Computed values

Ta2Co3Ga [P63/mmc] was studied in DFT-r2SCAN, where its interband ε2 (3 eV) equals 16 and its interband ε2 (5 eV) equals 9.4.
SrMgGe$_{2}$O$_{6}$ [C2/c] was studied in DFT-r2SCAN, where its distance to the next valence band equals 0.01 eV.